cubic Hf3AuC (Pm-3m, no. 221), 197Au Mössbauer parameters / DFT (r2SCAN) / quadrupole splitting (Au) 0.00 mm/s
cubic CaAgAuSn (F-43m, no. 216), 197Au Mössbauer parameters / DFT (r2SCAN) / quadrupole splitting (Au) 0.00 mm/s
cubic TiPdAuAl (F-43m, no. 216), 197Au Mössbauer parameters / DFT (r2SCAN) / quadrupole splitting (Au) 0.00 mm/s
cubic TiAuIn (F-43m, no. 216), 197Au Mössbauer parameters / DFT (r2SCAN) / quadrupole splitting (Au) 0.00 mm/s
CaAg4Au (F-43m), 197Au Mössbauer spectrum / DFT (r2SCAN) / quadrupole splitting (Au) 0.00 mm/s
cubic Pd5AuSe8 (F-43m, no. 216), 197Au Mössbauer parameters / DFT (r2SCAN) / quadrupole splitting (Au) 0.00 mm/s
ScPdAuZn (F-43m), 197Au Mössbauer spectrum / DFT (r2SCAN) / quadrupole splitting (Au) 0.00 mm/s
cubic Ag7Au (Fm-3m, no. 225), 197Au Mössbauer parameters / DFT (r2SCAN) / quadrupole splitting (Au) 0.00 mm/s
cubic RhPdAuBi (F-43m, no. 216), 197Au Mössbauer parameters / DFT (r2SCAN) / quadrupole splitting (Au) 0.00 mm/s
cubic ScPdAuAl (F-43m, no. 216), 197Au Mössbauer parameters / DFT (r2SCAN) / quadrupole splitting (Au) 0.00 mm/s
cubic LaAgAuIn (F-43m, no. 216), 197Au Mössbauer parameters / DFT (r2SCAN) / quadrupole splitting (Au) 0.00 mm/s
MgRhCuAu (F-43m), 197Au Mössbauer spectrum / DFT (r2SCAN) / quadrupole splitting (Au) 0.00 mm/s
cubic MgHfPdAu (F-43m, no. 216), 197Au Mössbauer parameters / DFT (r2SCAN) / quadrupole splitting (Au) 0.00 mm/s
cubic CuAgAuAl (F-43m, no. 216), 197Au Mössbauer parameters / DFT (r2SCAN) / quadrupole splitting (Au) 0.00 mm/s
cubic LaAuInGa (F-43m, no. 216), 197Au Mössbauer parameters / DFT (r2SCAN) / quadrupole splitting (Au) 0.00 mm/s
cubic ErNi4Au (F-43m, no. 216), 197Au Mössbauer parameters / DFT (r2SCAN) / quadrupole splitting (Au) 0.00 mm/s
cubic CaYPdAu (F-43m, no. 216), 197Au Mössbauer parameters / DFT (r2SCAN) / quadrupole splitting (Au) 0.00 mm/s
cubic LaMgAuIn (F-43m, no. 216), 197Au Mössbauer parameters / DFT (r2SCAN) / quadrupole splitting (Au) 0.00 mm/s
cubic CuAu (Pm-3m, no. 221), 197Au Mössbauer parameters / DFT (r2SCAN) / quadrupole splitting (Au) 0.00 mm/s
cubic Ti3AuO (Pm-3m, no. 221), 197Au Mössbauer parameters / DFT (r2SCAN) / quadrupole splitting (Au) 0.00 mm/s